Computed values

crystal	symmetry	case	theory	minimum Al–As distance at maximum stress among atoms that are neighbors in the unstrained crystal [Å]	maximum Al–As bond length at peak stress (bonds as defined in the unstrained crystal) [Å]
AlAs	F-43m	in shear on (110) along [1-10], other stresses relaxed	r²SCAN	2.49	2.51